{"formula": "vanadium aluminium carbide (V2AlC)", "sg": "P63/mmc", "case": "Cr substituting for vanadium (Cr_{V})", "xc": "r²SCAN", "magnetic moment of Cr [μB]": 1.69, "relaxation volume [Å³]": -0.5, "shortest Cr-C distance [Å]": 2.00}
{"formula": "zirconium disilicide (ZrSi2)", "sg": "Cmcm", "case": "Cr diffusing by the vacancy mechanism, Zr-site substitution with a V_Zr partner, c < a < b setting", "xc": "PBEsol on r2SCAN geometries", "magnetic moment of Cr (at the transition state) [μB]": 1.13}